Computed values

compound  space group  method  real part of the dielectric function at 633 nm  imaginary permittivity ε″ at 633 nm
Al3Rh4Sc  P4/mmm  r²SCAN  6.0  18
Au2Mg5PdSn2  P4/mbm  r²SCAN  -23  15
AgCuSi2Sr  I-4m2  r²SCAN  1.4  7.5
LaNi2Ge  Pmma  r²SCAN  -1.5  15
SrMg2Pd2  I4/mmm  r²SCAN  -11  8.3
CaHfPt2Sc  I-4m2  r²SCAN  1.9  12
Sc3SiTe2  C2/m  r²SCAN  5.9  13
Ba2NpO6Ru  Fm-3m  r2SCAN+U  2.7  0.32
Au5SrZn2  Immm  r²SCAN  -16  15
La2P4Pt3Zn  P-4m2  r²SCAN  4.3  14
Sc4Co3Cu  P4/mmm  r²SCAN  4.5  14
As3CaRh4Sr2  P-4m2  r²SCAN  4.0  15
AsSc2Se  R-3m  r²SCAN  6.0  5.0
NiNTe  P21/c  r2SCAN+rVV10  1.8  7.2
Au5InLa  P4/nmm  r²SCAN  -6.4  24
AuBi2Se  R-3m  r2SCAN+rVV10  -15  31
CuPd14W  P4/mmm  r²SCAN  -17  25
Al3Zn2Zr3  Cmcm  r²SCAN  0.01  17
Ag3AuLa2  Pmm2  r²SCAN  -7.8  8.0
Au4CaSn5  Immm  r²SCAN  -9.7  20
AgCuIn  Ima2  r²SCAN  -23  26
In5P3Te3  Pmm2  r2SCAN+rVV10  13  4.0
NiPt2Sc2  Immm  r²SCAN  -1.2  22
ErTl  Pm-3m  r²SCAN  -5.1  26